DFT results

crystal  space group  case  functional  remark  result
ordered Sn0.1Ge0.3Si0.6  #160  (0001) in-plane biaxial strain of +2.4%  r²SCAN+SOC  -  ΔE vs. the undeformed cell 14.64 meV atom⁻¹; mean in-plane stress (negative in compression) 4.208 GPa
ordered Ga0.5Al0.5N  #123  biaxially strained by +2% in the (100) plane, cell otherwise fixed  DFT-PBEsol  -  ΔE vs. the undeformed cell 12.86 meV atom⁻¹; mean in-plane stress (negative in compression) 11.75 GPa
ordered Sn0.6Ge0.4S2  #164  (0001) in-plane biaxial strain of -1.6%  rev-vdW-DF2  -  ΔE vs. the undeformed cell 5.153 meV atom⁻¹; mean in-plane stress (negative in compression) -2.433 GPa
ordered Ga0.75Al0.25Sb  #38  uniaxial strain ∥ [001]: -1.2%  DFT (LDA)  -  ΔE vs. the undeformed cell 0.788 meV atom⁻¹; uniaxial tensile stress (negative in compression) -0.744 GPa
CaCu2SiS4  I-42m  -0.8% uniaxial strain along [100]  BLYP  -  ΔE vs. the undeformed cell 0.198 meV atom⁻¹; uniaxial tensile stress (negative in compression) -0.348 GPa
B4N2PAs  #160  uniaxial strain ∥ [11-20]: +0.8%  GFN1-xTB (tight binding)  -  ΔE vs. the undeformed cell 0.644 meV atom⁻¹; uniaxial tensile stress (negative in compression) 2.686 GPa
monoclinic AlNbO4  C2/m  +2% biaxial strain in the (001) plane  SOGGA  -  ΔE vs. the undeformed cell 10.31 meV atom⁻¹; mean in-plane stress (negative in compression) 7.168 GPa
anatase TiO2  I41/amd  +1.6% biaxial strain in the (001) plane  DFT-PBEsol  -  ΔE vs. the undeformed cell 5.020 meV atom⁻¹; mean in-plane stress (negative in compression) 4.649 GPa
ordered Sc0.5Al0.5N  #123  (001) in-plane biaxial strain of +1.2%  DFT-PBEsol  -  ΔE vs. the undeformed cell 3.806 meV atom⁻¹; mean in-plane stress (negative in compression) 5.150 GPa
tetragonal LaVO4  -  uniaxial strain ∥ [001]: +3%  PET-OMAD-S+D3(BJ) (machine-learned potential)  -  ΔE vs. the undeformed cell 8.129 meV atom⁻¹; uniaxial tensile stress (negative in compression) 5.372 GPa
Y2TeSeF2  C2/m  +1% biaxial strain in the (010) plane  MACE-MPA-0 (machine-learned potential)  -  ΔE vs. the undeformed cell 1.595 meV atom⁻¹; mean in-plane stress (negative in compression) 1.062 GPa
Na2TaBiO6  #146  (0001) in-plane biaxial strain of -0.8%  rev-vdW-DF2  -  ΔE vs. the undeformed cell 1.186 meV atom⁻¹; mean in-plane stress (negative in compression) -1.724 GPa
2H-WS2  #194  (0001) in-plane biaxial strain of +1.5%  GFN1-xTB (tight binding)  doubtful: it relaxed to a cell whose proportions differ from the given one's by over 8%  ΔE vs. the undeformed cell 5.551 meV atom⁻¹; mean in-plane stress (negative in compression) 3.389 GPa
In3GaAs3Sb  #6  uniaxial strain ∥ [001]: +1.5%  DFT-PBEsol  -  ΔE vs. the undeformed cell 1.457 meV atom⁻¹; uniaxial tensile stress (negative in compression) 1.105 GPa
CoB  #62  (001) in-plane biaxial strain of -0.8%  DFT-HSE06  -  ΔE vs. the undeformed cell 1.727 meV atom⁻¹; mean in-plane stress (negative in compression) -4.696 GPa
trigonal Se  P3121  -3% biaxial strain in the (10-10) plane, other dimensions held  rev-vdW-DF2  -  ΔE vs. the undeformed cell 14.48 meV atom⁻¹; mean in-plane stress (negative in compression) -3.195 GPa